- ordered Hg₀.₅Zn₀.₅Te (R3m, no. 160): HSE06 formation energy -0.43 eV per atom
- GaZnLiGeP₂S₂ (P4̄2₁m, no. 113): HSE06 formation energy -0.67 eV per atom
- TaCs₃Te₂S₂ (Pnma, no. 62): r2SCAN+rVV10 formation energy -1.26 eV per atom
- GaLu₃N (Pm3̄m, no. 221): r2SCAN formation energy -1.11 eV per atom
- CuSiTe2 (P3m1): r2SCAN formation energy 0.07 eV per atom
- ordered Bi₂Se₂.₅S₀.₅ (C2/m, no. 12): r2SCAN+rVV10 formation energy -0.35 eV per atom
- PtPdOs₂Zr₂Hf₂Sb₄ (R3m, no. 160): r2SCAN formation energy -0.83 eV per atom
- AuPt₂Zr₂YSb₄ (Cc, no. 9): r2SCAN formation energy -0.88 eV per atom
- Mg4RhPd (P4/nbm): r2SCAN formation energy -0.47 eV per atom
- wurtzite BeTe: r2SCAN+rVV10 formation energy -0.45 eV per atom
- Mo₄Zr₂Sc₃C₉ (R3̄m, no. 166): r2SCAN formation energy -0.54 eV per atom
- Ni₄NbP₁₆ (C2/c, no. 15): r2SCAN+rVV10 formation energy -0.38 eV per atom
- WO2 (P63/mmc): r2SCAN+U formation energy -1.82 eV per atom; vs measured: WO2 (monoclinic, P21/c): formation enthalpy -590 kJ/mol, or -2.04 eV/atom
- BiRuTe (P21/c): rev-vdW-DF2 formation energy -0.15 eV per atom
- InNb₈Sb (R3̄m, no. 166): r2SCAN formation energy -0.05 eV per atom
- Mo₂Al₂BiSmO₁₂ (P2₁, no. 4): r2SCAN formation energy -2.60 eV per atom